- Mn2CuAs2O8(001) surface (P-1, No. 2), 18.5 Å slab: HSE06 ionization energy 6.92 eV
- Ag3CuCo2Sn2 (R-3m, No. 166), neutral vacancy on the Sn sublattice (V_Sn), 32-atom cell, μi = μi(pure element): PBEsol formation energy 2.35 eV
- Sc2In3GaN6(100) surface (C2/m, No. 12), 9.6 Å slab: r2SCAN+SOC computed band gap 0.00 eV
- RhPt3 (P4/mmm, No. 123), at a (001) biaxial strain of +2.4%: r2SCAN-L density of states within about 0.4 eV of the Fermi level 1.600 states/eV per atom